First-principles data

Compound; Symmetry; Method; Result
HfZrTiPd4As4; Pm; HSE06 + spin-orbit coupling; "intrinsic thermopower along the most conductive direction at room temperature 8 μV K⁻¹; intrinsic thermopower along the most conductive direction at 600 K 16 μV K⁻¹; intrinsic thermopower along the most conductive direction at 900 K 25 μV K⁻¹; intrinsic S at room temperature along the principal axis with the second-largest σ 3 μV K⁻¹; intrinsic S at T = 600 K along the principal axis with the second-largest σ 0 μV K⁻¹; intrinsic S at T = 900 K along the principal axis with the second-largest σ 1 μV K⁻¹"
ordered Cd0.8Zn0.2Te; R3m; HSE06 + spin-orbit coupling; intrinsic Seebeck coefficient at 900 K -490 μV K⁻¹